Computed values

Within one-shot HSE06 on r2SCAN+rVV10 orbitals and geometries, a substrate-free TiO$_{2}$ film (tetragonal rutile, P42/mnm) with (110) orientation and 6 layers of cations (2×1 lateral cell (38 Å²), no adsorbates, 1 substitutional Ba at Ti sites and 1 V_O, dopants in the subsurface cation layer) (remark: not checked against measurements) is found to have a solution energy (taking up rock-salt BaO and giving off rutile TiO2) of 0.163 eV per Ba.